{"formula": "Ag4HfSe2S2", "sg": "P-421m, no. 113", "xc": "SevenNet-0 (machine-learned potential)", "lowest optical phonon at the zone centre (negative if imaginary) [cm⁻¹]": 11.95}
{"formula": "ordered Hg0.5Zn0.5S", "sg": "P3m1, no. 156", "case": "biaxial ε∥ = -0.5%, (10-10) plane", "xc": "PET-OMAD-S+D3(BJ) (machine-learned potential)", "lowest optical phonon at the zone centre (negative if imaginary) [cm⁻¹]": 34.40}
{"formula": "Zr2Nb2WC5", "sg": "R-3m, no. 166", "xc": "PET-OMat-S (machine-learned potential)", "lowest optical phonon at the zone centre (negative if imaginary) [cm⁻¹]": 59.52}
{"formula": "hcp Li", "sg": "P63/mmc", "case": "+1.8% shear strain between [11-20] and [1-100]", "xc": "MEAM (force field)", "lowest optical phonon at the zone centre (negative if imaginary) [cm⁻¹]": 123.1}
{"formula": "CuPt-ordered InP0.5As0.5", "xc": "DFT-PBEsol", "lowest optical phonon at the zone centre (negative if imaginary) [cm⁻¹]": 45.69}
{"formula": "GeSi2", "sg": "Imm2, no. 44", "xc": "GFN1-xTB (tight binding)", "lowest optical phonon at the zone centre (negative if imaginary) [cm⁻¹]": 86.34}
{"formula": "anatase-type SnO2", "sg": "I41/amd, no. 141", "case": "cell parameters taken from ZrO2", "xc": "DFT-PBEsol", "lowest optical phonon at the zone centre (negative if imaginary) [cm⁻¹]": 140.8, "mean electronic relative permittivity": 4.404, "long-wavelength refractive index (mean over directions)": 2.099, "experiment": "unstrained SnO2 (P42/mnm): refractive index = 1.997 (at 589 nm); unstrained SnO2 (rutile, P42/mnm): electronic permittivity = 4"}
{"formula": "CdPb3S2Te2", "sg": "Cmm2, no. 35", "xc": "SevenNet-0 (machine-learned potential)", "lowest optical phonon at the zone centre (negative if imaginary) [cm⁻¹]": -82.43}
{"formula": "AgCuNiBi", "sg": "F-43m, no. 216", "xc": "PET-OMat-S (machine-learned potential)", "lowest optical phonon at the zone centre (negative if imaginary) [cm⁻¹]": 80.51}
{"formula": "ordered Sn0.25Si0.75C", "sg": "P-43m, no. 215", "case": "[111] axis strained by +1%, remaining dimensions unchanged", "xc": "PET-MAD-S 1.6 (machine-learned potential)", "lowest optical phonon at the zone centre (negative if imaginary) [cm⁻¹]": 231.7}
{"formula": "α-HgS", "xc": "PET-OMat-S+D3(BJ) (machine-learned potential)", "lowest optical phonon at the zone centre (negative if imaginary) [cm⁻¹]": 37.80}
{"formula": "CaPd5", "sg": "P6/mmm, no. 191", "case": "biaxial ε∥ = -1.6%, (0001) plane", "xc": "DFT-PBEsol", "lowest optical phonon at the zone centre (negative if imaginary) [cm⁻¹]": 43.18}
{"formula": "Ba2OCl2", "sg": "Cmmm, no. 65", "case": "cell parameters taken from Ba2OBr2", "xc": "DFT-PBE", "lowest optical phonon at the zone centre (negative if imaginary) [cm⁻¹]": -42.89, "mean electronic relative permittivity": 3.208}
{"formula": "GeSb2SeTe3", "case": "nanosheet, biaxial strain ε∥ = +4%", "xc": "DFT-r2SCAN", "lowest optical phonon at the zone centre (negative if imaginary) [cm⁻¹]": 25.85}
{"formula": "InBNSb", "sg": "P-6m2, no. 187", "xc": "PBE+D3(BJ)", "lowest optical phonon at the zone centre (negative if imaginary) [cm⁻¹]": -162.6}
{"formula": "MnFeCoSi", "sg": "F-43m", "xc": "MACE-MPA-0 (machine-learned potential)", "lowest optical phonon at the zone centre (negative if imaginary) [cm⁻¹]": 200.4}